Calculated properties

1. FeRhCo2 in I-4m2: PET-OMat-S (machine-learned potential) GH 69.65 GPa, E_Hill 178.8 GPa, C11 185.2 GPa, C12 116.5 GPa, C13 111.4 GPa, C33 189.7 GPa